Simulation summary

When Zr<sub>6</sub>VRh<sub>5</sub> (Immm) is calculated with r2SCAN, the Drude plasma energy ħΩ_p is 3.19 eV, the square root of the mean-square Fermi velocity is 2.92 ×10⁵ m/s, the ρλ is 15.6 ×10⁻¹⁶ Ω m², the lowest plasma frequency ω<sub>p</sub> is 2.87 eV, the highest plasma frequency ω<sub>p</sub> in any direction is 3.55 eV and the figure of merit ρλ along the optimal transport axis is 12.6 ×10⁻¹⁶ Ω m².